When orthorhombic LaInO3 [Pnma] is calculated with PBEsol, the hole mass (harmonic mean over directions) is 1.048 m_e.